DFT results

Calculations on vacant O site in low-density amorphous InGaZnO4 (mass density 5.24 g/cm³) (structure 2, 168 atoms per cell, E_F = E_C, μ = ½E(O2)) with DD-PBE0 (remark: a learned potential made the glass; not checked against measurements) yield a lowest formation energy plus long-range migration barrier (charge +2) of 4.89 eV.